Computed values

crystal & symmetry & system & method & ΔE$_{sub}$ [eV] \\
\hline
cubic BaMnAl$_{3}$ & Pm-3m, #221 & La$_{Ba}$, 1 out of 8 & GGA-PBEsol & -0.69 \\
SrCa2Ga2 & I4/mmm & Ba substituting for Sr, 1 in 5 & r2SCAN+SOC & -0.02 \\
MgC2 & P42/mnm & Cd substituting for Mg, 1 in 16 & r²SCAN & 2.06 \\
tetragonal LaScPd$_{6}$ & P4/mmm, #123 & Au$_{Pd}$ (next to 8 Pd and 4 Sc), 1 out of 24 & SevenNet-0 (machine-learned potential) & 0.04 \\